Computed values

Within DFT-r2SCAN, a W interstitial defect in cubic perovskite strontium titanium oxide is found to have a Bader charge of the W atom (defect charge +3) of 2.11 e.
Cl substituting for O in cubic yttrium(III) oxide in Ia-3 (charge 0, spin 1/2, about C1 symmetry, nucleus: Y with 5 O at 2.18 to 2.44 Å and 1 Cl at 2.64 Å, with the most spin) was studied in DD-PBE0 on HSE06 geometries, where its net spin on the atom (in its Voronoi cell) equals 0.269 electrons.